First-principles data

m-hafnium oxide, O<sub>i</sub>–H<sub>i</sub>, net spin 0 μB at charge +1 and 1 μB at charge 0, in a metastable form at charge 0
functional: HISS + one-dimensional multiphonon theory with HSE06 coupling
remark: a lower electronic state was found; one charge is never the lowest (negative U); from an extrapolated curve; other routes probably dominate; such values missed their lab check badly, and real capture can be far faster
electron capture cross-section σ<sub>n</sub> at room temperature via direct multiphonon emission, defect charge q = +1 before capture: 4.6e-15 cm²

amorphous In-Ga-Zn-O (In:Ga:Zn = 1:1:4), O atom (neighbours Zn at 1.88 Å (which has 3 O), Zn at 1.99 Å (4 O), In at 2.22 Å (5 O), In at 2.39 Å (6 O); 2.98 Å from the defect) at an O vacancy (charge +2; the missing O was bonded to 1 Ga and 2 Zn; nearest metals Zn at 2.1 Å, Zn at 2.3 Å, Ga at 2.9 Å, Zn at 3.1 Å and Zn at 3.2 Å), 1 eV broadening, energy scale calibrated to ZnO's measured peak
functional: r²SCAN with a full core hole
remark: not checked against measurements; a learned potential made the glass
maximum cross-section σ<sub>max</sub> of the 1st of 3 O K-edge absorption peaks: 1.18 Mb
maximum cross-section σ<sub>max</sub> of O K-edge absorption peak 2 of 3: 0.76 Mb
O K-edge XANES peak cross-section (peak 3 of 3): 0.37 Mb

the reaction Al(CH3)2* + NiCl2* → Al(CH3)2Cl* + NiCl* on Al-terminated NiAl(100)
functional: rev-vdW-DF2
remark: this method missed its lab check; close to its periodic image, so may depend on the cell's size; further bonds break past the saddle
reaction barrier referenced to the separately adsorbed reactants: 0.43 eV

the reaction Al(CH3)Cl* → AlCl* + CH3* on Co(0001)
functional: harmonic transition-state theory on rev-vdW-DF2
remark: this method missed its lab check on barriers
log10 k<sub>fwd</sub> (s⁻¹) at 200 °C: 8.2
log10 k<sub>fwd</sub> (s⁻¹) at 300 °C: 8.9
log10 k<sub>fwd</sub> (s⁻¹) at 400 °C: 9.3
log₁₀(k_−1/s⁻¹), reverse step, per site with θ = 1 for each reacting adsorbate, T = 300 °C: 7.8

amorphous InGaZnO4 (cooled at 3 K/ps), O vacancy holding one H (charge 0; as H on metal; the missing O was bonded to 2 In and 1 Ga; nearest metals Ga at 1.7 Å, In at 2.0 Å, In at 2.4 Å, Ga at 3.3 Å and Zn at 3.4 Å)
functional: DFT (r2SCAN)
remark: not checked against measurements; a learned potential made the glass; it may ionize in a larger cell; this form is never the stable one in HSE06
square root of the second central moment of the full EPR spectrum due to In, Ga and H hyperfine interactions: 100.1 mT
root-mean-square width of the entire electron spin resonance spectrum arising from indium, gallium and hydrogen hyperfine interactions (neglecting the nucleus that broadens it most): 60.5 mT
spin participation number divided by the number of atoms in the cell (N ≈ 170): 0.044

bare GaN(10-10), N atom (bonded to 2 C, and to Ga of the surface) of intact adsorbed pyridine, coverage 1.01 per nm²
functional: r²SCAN+rVV10
d_N-C: 1.34 angstrom
adsorbate–substrate bond distance d(N–Ga): 2.07 angstrom
height relative to the topmost heavy atom of the surface before adsorption: 2.0 angstrom

a single Cu adatom on Al(111) with Si in a quarter of its top layer
functional: transition-state theory on RPBE with r²SCAN+rVV10's prefactor
remark: not checked against measurements; the adatom is metastable, as it's lower once it enters or rearranges the surface; it's partly embedded in the top layer; the added element's arrangement is assumed; the prefactor is assumed, and may be tenfold off; only a scale, as the barrier is under 3 kT
exchange frequency per pathway with a surface atom at 100 °C: 2.8e+11 s⁻¹
exchange frequency per pathway with a surface atom at 250 °C: 6.1e+11 s⁻¹
exchange frequency per pathway with a surface atom at 400 °C: 9.5e+11 s⁻¹

c-indium oxide, Si<sub>O</sub>, charge +4, Si relaxed off the site, like an interstitial beside a vacancy, no free-carrier scattering, 1e20 defects/cm³
functional: HSE06 (partly with r²SCAN force constants) + T-matrix and Boltzmann transport
remark: the same calculation in r2SCAN missed its lab check on dopants that give free carriers; the defect's scattering is probably a little low
defect contribution to the mean phonon scattering rate at 0.5 THz: 1.3 ns⁻¹
defect contribution to the mean phonon scattering rate at 1 THz: 31 ns⁻¹
defect contribution to the mean phonon scattering rate at 1.5 THz: 290 ns⁻¹
defect contribution to the mean phonon scattering rate at 2 THz: 290 ns⁻¹
defect contribution to the mean phonon scattering rate at 3 THz: 220 ns⁻¹
defect contribution to the mean phonon scattering rate at 4 THz: 190 ns⁻¹

alpha-alumina, Y<sub>Al</sub>–Si<sub>Al</sub>, charge 0, spin 1/2, about C3 symmetry
functional: r²SCAN on HSE06 geometries
remark: this charge is never the stable one
total aluminum spin population: 0.02 electrons
total oxygen spin population: 0.43 electrons
total silicon spin population: 0.48 electrons
total yttrium spin population: 0.06 electrons

Al<sub>3</sub>O<sub>3</sub>N (amorphous), one Ne atom, at one cell's bottleneck, in a ring of 5 Al, 1 N and 4 O atoms, centred 1.61 Å from the nearest atom of the undisturbed glass, closest contact Ne to O 2.12 Å
functional: r²SCAN+rVV10
remark: not checked against measurements; a learned potential made the glass
permeation activation energy E<sub>P</sub> (maximum along the most favorable pathway through the glass, measured from the free gas): 2.96 eV
overall diffusion barrier along the optimal minimum-energy path (MEP) through the glass, referenced to the lowest-energy site: 2.86 eV
zero-point energy correction to the permeation barrier: 0.05 eV

Sr single atom on defective free-standing 1H-MoTe<sub>2</sub> monolayer with one missing Mo atom
functional: rev-vdW-DF2 on r²SCAN+rVV10 geometries
remark: not checked against measurements; leaving the opening costs more
energy barrier for passing through the monolayer from its lowest-energy site: 2.28 eV

gas-phase ligand exchange Sc(Me-amd)Cp2 + AlH3 → ScH(Me-amd)Cp + AlH2Cp, Me-amd: N,N'-dimethylacetamidinate
functional: ωB97X-D3(BJ)
Sc–C bond distance (reacting bond, first reactant): 2.47 angstrom
MBO(Sc–C) for the reacting bond in the first reactant: 1.74
q<sub>Hirshfeld</sub>(Sc) in the first reactant: 0.42 e
bond distance d(Al–H) (reactant 2, reacting bond): 1.59 angstrom
Mayer's bond order for the reacting aluminum-hydrogen bond in the second-listed reactant: 0.95
Hirshfeld charge on Al in the second reactant: 0.49 e